Calculated properties

orthorhombic titanium platinum silicide (TiPtSi) (Pnma), neutral interstitial lithium atom (Li<sub>i</sub>), periodic cell with 24 atoms / HSE06 hybrid DFT (remark: doubtful) / total spin magnetic moment of the cell 0.000 μB / highest spin magnetic moment among all atomic sites 0.001 μB
tetragonal Ni<sub>6</sub>SiSb (P4/mmm), substitutional germanium on the antimony site (GeSb), substituted fraction x = 1/4 / r2SCAN+SOC (remark: doubtful: it includes the strain energy of another functional's geometry) / substitution energy -0.7 eV